Within vdW-DF-cx, Au2 Ga1 La1 Zn1 (I-4m2, no. 119) (remark: doubtful: it relaxed to a cell whose proportions differ from the given one's by over 8%) is found to have a density of states N(E) averaged over approximately E_F ± 0.2 eV of 0.574 states/eV per atom.